First-principles data

According to HSEsol, a substitutional F impurity at the O site (site 2 of 2) in a sheet of MoO2Cl2 (molybdenum dichloride dioxide) (substituted fraction x = 1/8) has an E_vac − E_CBM of 5.62 eV.
At the SCAN+rVV10 level, an InSbTe2(10-10) slab in R-3m (slab thickness = 7.7 Å) shows an E_vac − E_CBM of 4.13 eV.
According to HSE03, a Pb4SnS4Se(010) slab in Cm (slab thickness = 6.3 Å) has an E_vac − E_CBM of 3.66 eV.
At the TASK level, a HgZn2SSe2(100) slab in I-4m2 (slab thickness = 6.0 Å) shows an E_vac − E_CBM of 3.49 eV.
At the HSE06 level, a two-dimensional structure of MnPdO4 shows an E_vac − E_CBM of 5.99 eV.
At the HSE06 level, a BeZn4Se3Te2(100) slab in Imm2 (slab thickness = 4.0 Å) shows an E_vac − E_CBM of 2.91 eV.
According to HSE12s, a Sr3In2As4(010) slab in C2/m (slab thickness = 8.7 Å) has an E_vac − E_CBM of 2.97 eV.
According to r²SCAN, the (11-20) surface of Ca2NH in R-3m (7.1 Å film) has an E_vac − E_CBM of 1.35 eV.